{"formula": "Ba3AsN", "sg": "P63/mmc", "xc": "r²SCAN+rVV10", "modulus of the arsenic nuclear quadrupole coupling e²Qq/h [MHz]": 21.9, "highest-frequency As NQR line [MHz]": 11.0, "V_zz at the N nucleus [×10²¹ V/m²]": -0.59, "(V_xx − V_yy)/V_zz at the N site": 0.00, "modulus of the nitrogen nuclear quadrupole coupling e²Qq/h [MHz]": 0.290, "highest-frequency N NQR line [MHz]": 0.217}
{"formula": "Y2Ir3PdSi4", "sg": "P-4m2", "xc": "r²SCAN", "free-carrier plasma frequency [eV]": 4.08, "Fermi velocity v_F (rms) [×10⁵ m/s]": 5.09, "ρλ [×10⁻¹⁶ Ω m²]": 15.5, "plasma frequency along the direction where it is lowest [eV]": 2.31, "max. plasma freq. [eV]": 4.73, "resistivity–mean free path product along the best axis [×10⁻¹⁶ Ω m²]": 11.6}
{"formula": "Ba2MnCrO6", "sg": "C2/m", "xc": "r²SCAN+U", "bulk modulus divided by modulus of rigidity": 3.13, "P-wave velocity V_P [km s⁻¹]": 4.70, "transverse acoustic velocity [km s⁻¹]": 2.22, "Debye sound velocity v_D [km s⁻¹]": 2.50, "T_D [K]": 311, "κ_min [W/(m·K)]": 0.89}
{"formula": "CaAl2SiO6", "sg": "C2", "xc": "r²SCAN", "avg. Bader vol. (Ca) [Å^3]": 11.3, "avg. Bader vol. (Al) [Å^3]": 3.4, "avg. Bader vol. (Si) [Å^3]": 2.7, "avg. Bader vol. (O) [Å^3]": 14.1}